compound	space group	case	method	remark	result
Pd3In	Pm-3m	Rh substituting for Pd, 1 in 24	SCAN+rVV10	doubtful: it includes the strain energy of another functional's geometry	substitutional energy 0.72 eV
La2Sb	Pnma, orthorhombic	(001) surface plane, 21.0 Å film	WC	-	DOS within ~0.2 eV of EF 1.192 states/eV per atom